[HSE06 hybrid DFT] NbW3Al2N6 (R3), C_N (site 3 of 4), 5.56% C doping (remark: doubtful: the cells may differ in a second way, such as a distortion that only some of them made, so their differences needn't come from the stated change): average DOS within approximately ±0.4 eV of the Fermi level = 0.112 states/eV per atom
[HISS] Sc2Rh4ZnIn (C2/m): average DOS within approximately ±0.4 eV of the Fermi level = 0.238 states/eV per atom
[HSEsol] WSi4C5 (R3m), Nb_W, sublattice concentration 1/4: average DOS within approximately ±0.4 eV of the Fermi level = 0.147 states/eV per atom
[r²SCAN+D3(BJ)+SOC] W2N3 (P63/mmc), Br substituting for N (3-fold site), 1 in 24: average DOS within approximately ±0.4 eV of the Fermi level = 0.306 states/eV per atom